DFT results

formula & case & theory & remark & result \\
\hline
bare W(110) & reaction Hf(MeCp)2Me(OMe) → Hf(MeCp)2(OMe)* + Me* (Hf(MeCp)2Me(OMe) = methoxo(methyl)bis(methylcyclopentadienyl)hafnium) at a full inhibitor layer of aniline (bound by aniline → C6H6N* + ½ H2; 2.7 per nm²), 1.48 nm² cell, gas at 10 Pa & transition-state theory on r2SCAN+rVV10 & not checked against measurements; a product has no bond to the surface, and might desorb; from a constrained structure, not a true saddle; its electronic state is in doubt; the product can fall back, so it assumes a further step that takes 1 s; with estimated vibrations & log10 of the net rate per site in s⁻¹, ignoring competing reactions (150 °C) -41.7; log10 of the net rate per site in s⁻¹, ignoring competing reactions (250 °C) -37.0; log10 of the net rate per site in s⁻¹, ignoring competing reactions (350 °C) -33.8 \\
clean (0001) surface of ruthenium & (cyclopentadienyl)tris(dimethylamido)hafnium adsorbed on a full inhibitor layer of 1-octanethiol (bound by OctSH → C8H17S* + ½ H2; 5.7 per nm²), A = 1.57 nm² per cell & optB88-vdW//r2SCAN+rVV10 & not checked against measurements & molecular adsorption energy (negative if bound) -0.72 eV \\
Si(100)-(2×1), with one H on each dimer atom & reaction Mo(NtBu)2(NMe2)2 → MoC12H30N4(H)* (in which the surface's Si-H bond parts, with what it took from the surface in brackets; Mo(NtBu)2(NMe2)2 = bis(tert-butylimido)bis(dimethylamido)molybdenum), 2.36 nm² cell & r2SCAN+rVV10 & this method missed its lab check on barriers; from a constrained structure, not a true saddle & activation barrier (from the adsorbed state) 0.39 eV; transition-state energy (relative to the separated reactants) -0.29 eV \\
clean (111) surface of copper & reaction Ru(tmm)(CO)3 → Ru(tmm)(CO)2* + CO* (Ru(tmm)(CO)3 = tricarbonyl(trimethylenemethane)ruthenium) at a full inhibitor layer of iodoethane (bound by EtI → C2H5* + I*; 2.7 per nm²), less one molecule per cell,, in-plane cell area 1.48 nm², pressure of the gas 10 Pa & transition-state theory on rev-vdW-DF2//r2SCAN+rVV10 & not checked against measurements; the inhibitors move aside, over an unknown barrier; with estimated vibrations & log10 of the rate constant of the reaction from the adsorbed state in s⁻¹ (250 °C) 8.0; log10 of the reverse rate constant in s⁻¹ (250 °C) 7.1; log10 of the forward rate per site in s⁻¹, ignoring the reverse reaction (250 °C) -0.5 \\
non-crystalline HfO$_2$ with 6.7 surface OH groups per square nanometer & reaction O-H* + ZnEt2 → O-ZnEt* + C2H6 (ZnEt2 = diethylzinc) at a full inhibitor layer of butanethiol (bound by BuSH + OH* → C4H9S* + H2O; 3.3 per nm²), in-plane cell area 1.19 nm², pressure of the gas 10 Pa & transition-state theory on rev-vdW-DF2//r2SCAN+rVV10 & not checked against measurements; one patch of a glass that a learned potential made; with estimated vibrations & log10 of the net rate per site in s⁻¹, ignoring competing reactions (150 °C) 0.0; log10 of the net rate per site in s⁻¹, ignoring competing reactions (250 °C) -0.3; log10 of the net rate per site in s⁻¹, ignoring competing reactions (350 °C) -0.4 \\
bare TiN(100) surface & tricarbonyl(1,3-cyclohexadiene)ruthenium adsorbed on a full inhibitor layer of ethanol (bound by EtOH → C2H5O* + ½ H2; 6.7 per nm²), less one molecule per cell,, A = 1.78 nm² per cell & transition-state theory on rev-vdW-DF2//r2SCAN+rVV10 & not checked against measurements; with estimated vibrations & log10 of the rate constant of molecular desorption in s⁻¹ (150 °C) 12.8 \\
model SiOCH: methylated a-SiO$_2$, 2.8 Si-CH$_3$ nm⁻², 1.4 OH nm⁻² & reaction Ru(tmm)(CO)3 → Ru(tmm)(CO)2* + CO (Ru(tmm)(CO)3 = tricarbonyl(trimethylenemethane)ruthenium) at a full inhibitor layer of (3-aminopropyl)triethoxysilane (bound by APTES + H* → SiC7H18NO2* + C2H6O; 0.7 per nm²), A = 1.45 nm² per cell & rev-vdW-DF2//r2SCAN+rVV10 & not checked against measurements; one patch of a glass that a learned potential made; the slab may have a lower form & transition-state energy (relative to the separated reactants) 1.35 eV; activation barrier (from the adsorbed state) 1.96 eV; shift of the transition-state energy by the inhibitor (inhibited less uninhibited surface, each at its best site) 0.14 eV; reaction energy (from the separated reactants to the adsorbed products) 1.32 eV; reaction energy (from the separated reactants to the separated products) 1.48 eV \\
non-crystalline Al$_2$O$_3$ with 7.2 surface OH groups per square nanometer & reaction [C8H11O2Si]* + Mo(CO)6 → [C8H11O2Si]Mo(CO)5* + CO at a full inhibitor layer of trimethoxy(phenyl)silane (bound by SiPh(OMe)3 + H* → SiC8H11O2* + CH4O; 1.8 per nm²), less one molecule per cell,, in-plane cell area 1.11 nm², pressure of the gas 10 Pa & transition-state theory on ωB97M-V//r2SCAN+rVV10 & not checked against measurements; one patch of a glass that a learned potential made; the slab has a lower form; with estimated vibrations & log10 of the rate constant of the reaction from the adsorbed state in s⁻¹ (250 °C) -1.1 \\